First-principles data

With LDA, we obtain for the neutral titanium vacancy in tetragonal TiSb2 (titanium antimonide) in No. 140 (24-atom cell, Ti-rich) (remark: doubtful: it includes the strain energy of another functional's geometry) a defect formation energy of 2.16 eV.

With r2SCAN+rVV10, we obtain for the neutral zirconium vacancy in monoclinic ZrMoTe4 (zirconium molybdenum telluride) in No. 11 (24-atom cell, from the pure elements) a defect formation energy of 4.66 eV.

With LDA, we obtain for a neutral silicon antisite on the nickel site in trigonal CoNi2Si6 (cobalt nickel silicide) in No. 164 (36-atom cell, from the pure elements) (remark: doubtful: it includes the strain energy of another functional's geometry) a defect formation energy of 2.77 eV.

With PET-MAD-S 1.6 (machine-learned potential), we obtain for the neutral potassium vacancy in tetragonal KCu4S3 (potassium copper sulfide) in No. 123 (32-atom cell, from the pure elements) a defect formation energy of 2.64 eV.

With PBEsol, we obtain for the neutral oxygen vacancy (5-fold site) in orthorhombic YAlO3 (yttrium aluminum oxide) in No. 74 (40-atom cell, from the pure elements) a defect formation energy of 6.56 eV.

Calculations on a neutral Sn vacancy in SnSiGe2 in R3m (28-atom cell, from the pure elements) with PBEsol (remark: doubtful: it includes the strain energy of another functional's geometry) yield a defect formation energy of 2.17 eV.

With PBEsol, we obtain for the neutral germanium vacancy (site 4 of 5) in triclinic Ge5Si7 in No. 1 (24-atom cell, Ge-rich) (remark: doubtful) a defect formation energy of 2.45 eV.

With PET-OMAD-S (machine-learned potential), we obtain for the neutral niobium vacancy (15-fold site) in γ-Nb5Si3 (32-atom cell, Nb-rich) a defect formation energy of 3.10 eV.

With PBEsol, we obtain for the neutral nitrogen vacancy in hexagonal HfMoN2 (hafnium molybdenum nitride) in No. 187 (36-atom cell, from the pure elements) (remark: doubtful) a defect formation energy of 0.83 eV.

With rev-vdW-DF2, we obtain for the neutral sulfur vacancy in monoclinic PtSSe in No. 11 (24-atom cell, from the pure elements) (remark: doubtful: it includes the strain energy of another functional's geometry) a defect formation energy of 2.03 eV.

With r²SCAN, we obtain for the neutral silicon vacancy (next to 3 Mo, 5 Si and 2 W) in monoclinic W2MoSi6 (tungsten molybdenum silicide) in No. 12 (27-atom cell, from the pure elements) a defect formation energy of 2.83 eV.

Calculations on the neutral barium vacancy in tetragonal BaZrO3 (barium zirconium oxide) in No. 140 (30-atom cell, from the pure elements) with MACE-MPA-0 (machine-learned potential) yield a defect formation energy of 7.96 eV.

Calculations on a neutral O vacancy in LaAgOS in P4/nmm (32-atom cell, from the pure elements) with PBEsol yield a defect formation energy of 5.98 eV.

With PET-OMat-S (machine-learned potential), we obtain for a neutral Se vacancy (site 1 of 5) in a sheet of Sn3SSe5 (27-atom cell, from the pure elements) a defect formation energy of 1.13 eV.

Calculations on the neutral tellurium vacancy (site 1 of 7) in trigonal GeBiSb3Te7 in No. 156 (36-atom cell, from the pure elements) with PET-OMat-S (machine-learned potential) (remark: doubtful: it includes the strain energy of another functional's geometry) yield a defect formation energy of 1.12 eV.

With r²SCAN, we obtain for a neutral Al interstitial in Ga3Al3N5P in P3m1 (36-atom cell, from the pure elements) a defect formation energy of 3.77 eV.

With MACE-MPA-0 (machine-learned potential), we obtain for the neutral sulfur vacancy in NaCl-type NdS (32-atom cell, S-rich) a defect formation energy of 4.13 eV.

With MS2, we obtain for the neutral oxygen vacancy (site 1 of 2) in rhombohedral Mg2GeSiO6 in No. 146 (40-atom cell, from the pure elements) (remark: doubtful: it includes the strain energy of another functional's geometry) a defect formation energy of 6.09 eV.

With PBEsol, we obtain for the neutral nitrogen vacancy (next to 3 Ge) in tetragonal Ge5SiN8 in No. 82 (28-atom cell, from the pure elements) a defect formation energy of 2.61 eV.

With SevenNet-l3i5+D3(BJ) (machine-learned potential), we obtain for the neutral nitrogen vacancy (site 2 of 2) in beta-Si3N4 in No. 176 (42-atom cell, N-rich) a defect formation energy of 5.20 eV.

With PET-OMat-S+D3(BJ) (machine-learned potential), we obtain for a neutral Al vacancy (next to 1 Al and 3 S) in Al2SeS in P-6m2 (32-atom cell, from the pure elements) a defect formation energy of 2.67 eV.

With PBE, we obtain for a neutral H interstitial in normal spinel Mg2SnO4 in Fd-3m (28-atom cell, from the pure elements) (remark: doubtful: it includes the strain energy of another functional's geometry) a defect formation energy of 1.63 eV.

With PBE, we obtain for a neutral Te-on-S antisite in Zn4SSeTe2 in Cm (32-atom cell, from the pure elements) a defect formation energy of 0.65 eV.

With PBEsol+D3(BJ), we obtain for a neutral As vacancy in CdAs2O6 in P-31m (27-atom cell, from the pure elements) a defect formation energy of 12.24 eV.

With PW91, we obtain for a neutral arsenic interstitial in orthorhombic Ga3AlPAs3 in No. 38 (32-atom cell, from the pure elements) (remark: doubtful: it includes the strain energy of another functional's geometry) a defect formation energy of 3.35 eV.

With PBEsol+D3(BJ), we obtain for the neutral arsenic vacancy (next to 2 Al and 2 In) in monoclinic InGaAlAs3 (indium gallium aluminum arsenide) in No. 8 (36-atom cell, from the pure elements) (remark: doubtful: it includes the strain energy of another functional's geometry) a defect formation energy of 2.69 eV.

Calculations on the neutral magnesium vacancy (site 1 of 2) in hexagonal Mg-Lu-Sc compound Mg6LuSc in No. 187 (24-atom cell, from the pure elements) with revPBE (remark: doubtful: it includes the strain energy of another functional's geometry) yield a defect formation energy of 1.39 eV.

Calculations on the neutral palladium vacancy in cubic PdSe2 (palladium selenide) in No. 205 (24-atom cell, Pd-rich) with PBE yield a defect formation energy of 0.75 eV.

Calculations on a neutral O vacancy (site 1 of 3) in Ge3SiO8 in Immm (36-atom cell, from the pure elements) with MACE-MPA-0 (machine-learned potential) yield a defect formation energy of 4.58 eV.

With PET-OMat-S+D3(BJ) (machine-learned potential), we obtain for the neutral zinc vacancy in rhombohedral Mg2CdZn3O6 (magnesium cadmium zinc oxide) in No. 146 (24-atom cell, from the pure elements) a defect formation energy of 5.70 eV.

Calculations on the neutral arsenic vacancy (next to 6 Ag and 3 Na) in trigonal Na3Sc3Ag6As4P2 in No. 150 (36-atom cell, from the pure elements) with SevenNet-l3i5 (machine-learned potential) yield a defect formation energy of 1.28 eV.

Calculations on neutral nitrogen in an interstitial position in Zr2InC MAX phase (32-atom cell, from the pure elements) with r²SCAN (remark: doubtful: it includes the strain energy of another functional's geometry) yield a defect formation energy of -0.27 eV.